- transgranular (lattice) diffusion of Sc in fcc Rh: DFT-PBEsol (remark: the same calculation in r2SCAN missed its lab check) energy difference between substitutional Sc and the most stable state of Sc there 0.00 eV, energy of the Sc_Rh–V_Rh pair relative to the most stable Sc state there 1.92 eV